compound  symmetry  system  method  result
Zr6CN5  #12  biaxially strained by +1.5% in the (010) plane  PBE  unit-cell parameter a 10.47 Å; length of lattice vector b 4.589 Å; cell length c 6.627 Å; D_calc 6.916 g/cc; ⟨dNN⟩ 2.295 Å; smallest first-neighbour distance of carbon 2.295 Å
WMoS2Te2  P3m1  -1.5% biaxial strain in the (0001) plane  SevenNet-0+D3(BJ) (machine-learned potential)  energy relative to the unstrained structure 5.668 meV/atom; average in-plane normal stress (+ tensile, − compressive) -3.157 GPa